Computed values

We ran r2SCAN on the (100) surface of Zr4Zn2O (space group C2/m) and found that its surface energy per unit area is 1.57 J m-2. We ran r2SCAN on a (11-23) slab of Pb3Ir2 (space group R-3c, #167) and found that its surface energy per unit area is 0.79 J m-2. When the (20-21) surface of CrOs3 (space group P63/mmc) is calculated with r2SCAN, the surface energy per unit area is 3.27 J m-2. When a (211) slab of strontium metasilicate (space group Pm-3m, #221) is calculated with r2SCAN, the surface energy per unit area is 0.52 J m-2. We ran r2SCAN on a (100) slab of BeNaAsO4 (space group I-4, #82) and found that its surface energy per unit area is 0.79 J m-2. When a (010) slab of CuZr2Ge4 (space group Cmcm, #63) is calculated with r2SCAN, the surface energy per unit area is 1.35 J m-2. When a (10-10) slab of ordered Zr1.5Ti0.5PbN (space group P3m1, #156) is calculated with r2SCAN, the surface energy per unit area is 1.27 J m-2. We ran r2SCAN+rVV10 on a (100) slab of arsenic trichloride (space group P212121, #19) and found that its surface energy per unit area is 0.13 J m-2. When a (111) slab of Zn2V3N (space group P4132, #213) is calculated with r2SCAN, the surface energy per unit area is 2.58 J m-2. When a (102) slab of chalcopyrite magnesium silicon phosphide (space group I-42d, #122) is calculated with r2SCAN, the surface energy per unit area is 0.91 J m-2. When a (110) slab of ordered Na0.5Li0.5VO3 (space group C2/c, #15) is calculated with r2SCAN, the surface energy per unit area is 0.38 J m-2. We ran r2SCAN on a (0001) slab of Ir3CaB2 (space group P6/mmm, #191) and found that its surface energy per unit area is 2.25 J m-2. When a (112) slab of MoCrO4 (space group Cmmm, #65) is calculated with r2SCAN, the surface energy per unit area is 1.37 J m-2. When a (001) slab of Mn2TaB4 (space group Immm, #71) is calculated with r2SCAN, the surface energy per unit area is 2.19 J m-2. We ran r2SCAN+rVV10 on a (10-10) slab of InMgCl3 (space group P63/mmc, #194) and found that its surface energy per unit area is 0.15 J m-2. We ran PBEsol on a (010) slab of Fe13Ge2 (space group P-1, #2) and found that its surface energy per unit area is 2.33 J m-2.